| Formula | Space group | System | Method | Remark | Result |
|---|---|---|---|---|---|
| NbTaGa | P63/mmc | - | HSE | - | average DOS within approximately ±0.4 eV of the Fermi level 0.528 states/eV per atom |
| Ag4InGa | Amm2 | 1 + 1 superlattice | mBEEF | - | average DOS within approximately ±0.4 eV of the Fermi level 0.268 states/eV per atom |
| Y₂PtAl | Amm2 | - | WC | - | average DOS within approximately ±0.4 eV of the Fermi level 0.946 states/eV per atom |
| Ta4FeCo | I422 | - | r²SCAN | - | average DOS within approximately ±0.4 eV of the Fermi level 0.977 states/eV per atom |
| Cd₄CoCu₃ | P4/mmm | - | r²SCAN | - | average DOS within approximately ±0.4 eV of the Fermi level 0.309 states/eV per atom; near-EF spin polarization -18.22 %; maximum atom-resolved spin moment 1.827 Bohr magnetons |
| LaYCd₆ | P4/mmm | periodic 3/3 multilayer | GGA-PBEsol | doubtful: the k-mesh, or the interpolation on it, may be too coarse | average DOS within approximately ±0.4 eV of the Fermi level 0.390 states/eV per atom |
| Au₂Cu | Cmcm | - | r²SCAN | - | average DOS within approximately ±0.4 eV of the Fermi level 0.262 states/eV per atom |
| Sr₃Pb₃Sn₂O₂ | R3̄m | periodic 2/2 multilayer | r2SCAN+rVV10 | - | average DOS within approximately ±0.4 eV of the Fermi level 0.273 states/eV per atom |